First-principles data

r²SCAN+D3(BJ) predicts that 2H-WSe₂ (-2% uniaxial strain along [0001]) has an E_strained − E_unstrained of 1.630 meV per atom and a uniaxial tensile stress (negative in compression) of -1.249 GPa.

r²SCAN-L gives MnRhPtIn (F-43m) a total magnetic moment per atom of 1.2 μB/atom.

PBEsol predicts that In₂BAlAs₄ (R3m, no. 160) has a near-Fermi-level density of states (DOS, window half-width ≈ 0.2 eV) of 0.047 states/eV per atom.

PBEsol gives B1 SrSe (-1.2% biaxial strain in the (001) plane) an E_strained − E_unstrained of 3.439 meV per atom and a mean in-plane normal stress in the tension-positive convention of -1.530 GPa.

SOGGA11 predicts that YNiP2 (I-4m2) has an average volume per atom of 17 A^3/atom.

CHGNet 0.3.0 (machine-learned potential) gives Fe₂Na₂OS₂ (I4/mmm, no. 139) a frequency of the lowest Γ-point optical mode (negative values denote imaginary frequencies) of -78.03 1/cm.

PET-OMAD-S (machine-learned potential) gives InRhIrTi (I4̄m2, no. 119) (+0.5% biaxial strain in the (001) plane) an average volume per atom of 15 A^3/atom.

optPBE-vdW gives HfAuAl (P-62m) a ΔH_f of -0.6 eV/atom.

PET-OMat-S (machine-learned potential) gives Al₃P₂As (I4̄m2, no. 119) a frequency of the lowest Γ-point optical mode (negative values denote imaginary frequencies) of 103.2 1/cm, a mean κ_lat (T = 300 K) of 44.69 W m⁻¹ K⁻¹, a κ_L perpendicular to c at 300 K of 50.78 W m⁻¹ K⁻¹ and an average κ_L at 300 K (isotopically pure) of 44.69 W m⁻¹ K⁻¹.

BEEF-vdW predicts that SnGe₈Si₃ (P3m1, no. 156) has an average volume per atom of 24 A^3/atom.

r2SCAN gives AlAgSiS₄ (I4̄, no. 82) (-0.5% biaxial strain in the (001) plane) a computed E_g (direct) of 3.509 eV.

r2SCAN predicts that Ge₃SSe₂ (C2/m, no. 12) has a ρ of 5.290 g/cc, a mean nearest-neighbor separation of 2.740 angstrom, a cell length a of 20.36 angstrom, a lattice parameter b of 3.923 angstrom, a c-axis length of 6.800 angstrom and a cell angle beta (conventional cell) of 109.5 deg.

MACE-MPA-0 (machine-learned potential) gives Zr3S5Te (P31m) (remark: doubtful: it includes the strain energy of another functional's geometry) a ΔH_f of -1.4 eV/atom.

MACE-MPA-0+D3(BJ) (machine-learned potential) gives ScInAg₂O₄ (P3̄m1, no. 164) a single-crystal elastic constant C44 of 8.25 GPa and a VRH Poisson's ratio of 0.378.

r²SCAN+D3(BJ) predicts that BiAuOSe (P4/nmm, no. 129) (on the lattice of AgBiOSe) has a computed E_g (direct) of 0.586 eV.

mTASK gives Mg2Zn2Se3Te (R3m) an electron effective mass m* of 0.24 m₀.